According to ωB97M-V//r2SCAN+rVV10, the reaction Zr* + 4 F* + 2 CH3OH(g) → Zr vacancy + ZrF2(OCH3)2(g) + 2 HF(g) at a top Zr atom (originally bonded to 6 F) on β-ZrF4(100) surface (1.54 nm² surface cell) (remark: r2SCAN+rVV10 missed its lab check on which materials etch) has an overall reaction energy per atom removed of 4.28 eV. At the ωB97M-V//r2SCAN+rVV10 level, the reaction Al* + 3 F* + HBr(g) → Al vacancy + AlF2Br(g) + HF(g) at a top Al atom (originally bonded to 5 F) on amorphous AlF3 (1.39 nm² cell) (remark: r2SCAN+rVV10 missed its lab check on which materials etch; one site of one small amorphous model) shows an overall reaction energy per atom removed of 4.41 eV. At the r2SCAN+rVV10 level, the reaction Al* + 3 F* + HCl(g) → Al vacancy + AlF2Cl(g) + HF(g) at a top Al atom (originally bonded to 2 O and 2 F) on amorphous-phase Al2O3, θ(F) = 7.2 nm⁻² (1.11 nm² surface cell) (remark: this method missed its lab check on which materials etch; one patch of a glass that a learned potential made; the surface is metastable, as it has a lower form) shows an overall reaction energy per atom removed of 3.54 eV. At the RPBE//r2SCAN+rVV10 level, the etch reaction LaF3(s) + NMe3(g) → LaF3(NMe3)(g) of bulk LaF3 (P-3c1) (remark: only r2SCAN+rVV10 has a lab check's verdict) shows an overall reaction energy per atom removed of 1.73 eV.